Computed values

- Ni5CrC2N2 in Cm: PBEsol (remark: doubtful: the cell and its end members may not have kept one structure) alloy formation enthalpy from the Cmcm parent compounds Cr3CN and Ni3CN -47.95 meV per atom